Q: What does r2SCAN+rVV10 give for SiH3(NMe2) adsorbed on bare Ir(111) (coverage 0.98 per nm², reacted: split into SiC2H6N (on Ir) and 3 × H (on Ir), 3 Si-H bonds opened) (remark: this method missed its lab check)?
A: The energy change on reactive adsorption of the gas-phase molecule (negative if exothermic) is -4.20 eV.

Task: estimate the r2SCAN+rVV10 result for C2H4 adsorbed on dried amorphous SiO2, with strained, exposed Si and 1.4 free OH per nm² (coverage 0.69 per nm², reacted: 1 of its C on 1 Si, 1 of its C on 1 O, inserted into a surface bond, and in the surface 1 Si-O bond opened) (remark: this method missed its lab check; one small patch, and a learned potential made the glass; the surface is metastable, as it has a lower form; other products may be lower).
Answer: energy change on reactive adsorption of the gas-phase molecule (negative if exothermic) -1.69 eV

Task: estimate the RPBE-D3//r2SCAN+rVV10 result for acetylacetone (enol) adsorbed on bare bixbyite In2O3(111) (coverage 0.56 per nm², reacted: split into C5H7O2 (on In) and H (on O), 1 O-H bond opened) (remark: other products may be lower).
Answer: energy change on reactive adsorption of the gas-phase molecule (negative if exothermic) -1.86 eV

Q: What does r2SCAN+rVV10 give for XeF2 adsorbed on Si(100)-(2×1), with one Cl on each dimer atom (coverage 0.85 per nm², reacted: split into Xe (unbound) and 2 × F (on Si), 2 Xe-F bonds opened) (remark: not checked against measurements; other products may be lower)?
A: The energy change on reactive adsorption of the gas-phase molecule (negative if exothermic) is -6.37 eV.

Q: What does r2SCAN+rVV10 give for SiH3(NEt2) adsorbed on hydroxylated anatase TiO2(001), with 4.7 terminal OH per nm² (coverage 0.78 per nm², reacted: SiC4H14N (with H from the surface, unbound)) (remark: not checked against measurements; the real surface's reconstruction is left out; other products may be lower)?
A: The energy change on reactive adsorption of the gas-phase molecule (negative if exothermic) is -1.04 eV.

Q: What does vdW-DF2 give for SiMe2Cl2 adsorbed on Ru(0001), with a quarter layer of O in hcp hollows (2×2) (coverage 0.99 per nm², reacted: split into SiC2H6Cl (on O and Ru) and Cl (on Ru), 1 Si-Cl bond opened) (remark: not checked against measurements; other products may be lower)?
A: The energy change on reactive adsorption of the gas-phase molecule (negative if exothermic) is -1.51 eV.

Q: What does vdW-DF2 give for MeOH adsorbed on bare θ-TaN(0001), ending in Ta (coverage 1.12 per nm², reacted: split into CH3O (on Ta) and H (on Ta), 1 O-H bond opened) (remark: the same calculation in r2SCAN+rVV10 missed its lab check; the surface is metastable, as it has a lower form; other products may be lower)?
A: The energy change on reactive adsorption of the gas-phase molecule (negative if exothermic) is -3.22 eV.

Task: estimate the RPBE-D3//r2SCAN+rVV10 result for HfCp(NMe2)3 adsorbed on amorphous HfO2 with 6.7 OH per nm² (coverage 0.84 per nm², reacted: split into HfC9H17N2 (on O) and C2H7N (with H from the surface, unbound), 1 Hf-N bond opened) (remark: not checked against measurements; one small patch, and a learned potential made the glass; other products may be lower).
Answer: energy change on reactive adsorption of the gas-phase molecule (negative if exothermic) -1.96 eV

Q: What does rev-vdW-DF2 give for Fe(CO)₅ on clean Cu(111) (coverage 1.14 per nm², reacted: split into FeC4O4 (on Cu) and CO (on Cu), 1 Fe-C bond opened) (remark: the same calculation in r2SCAN+rVV10 missed its lab check; other products may be lower)?
A: The energy change on reactive adsorption of the gas-phase molecule (negative if exothermic) is -1.31 eV.

Task: estimate the RPBE-D3//r2SCAN+rVV10 result for SiMe3(NMe2) adsorbed on bare β-Si3N4(0001) (coverage 0.67 per nm², reacted: split into SiC4H11N (on N and Si), H (on N) and CH3 (on Si), 1 Si-C and 1 C-H bonds opened) (remark: not checked against measurements; the surface is metastable, as it has a lower form; other products may be lower).
Answer: energy change on reactive adsorption of the gas-phase molecule (negative if exothermic) -4.68 eV

Q: What does rev-vdW-DF2 give for SiMe2Cl2 adsorbed on bare CoSi2(111), ending in a Si-Co-Si trilayer (coverage 0.91 per nm², reacted: split into SiC2H6Cl (on Co) and Cl (on Co and Si), 1 Si-Cl bond opened) (remark: not checked against measurements; other products may be lower)?
A: The energy change on reactive adsorption of the gas-phase molecule (negative if exothermic) is -1.00 eV.

Q: What does rev-vdW-DF2//r2SCAN+rVV10 give for H₂S adsorbed on bare Ge(111), with adatoms and rest atoms (2×2) (coverage 0.60 per nm², reacted: split into SH (on Ge) and H (on Ge), 1 S-H bond opened) (remark: the same calculation in r2SCAN+rVV10 missed its lab check; other products may be lower)?
A: The energy change on reactive adsorption of the gas-phase molecule (negative if exothermic) is -1.49 eV.